{"formula": "C₂GePb₂Si", "sg": "#156", "xc": "rev-vdW-DF2", "remark": "doubtful: it includes the strain energy of another functional's geometry", "energy of mixing from Pb2SiGe3 and Pb2SiC3 in the P3m1 structure [meV/atom]": -91.08}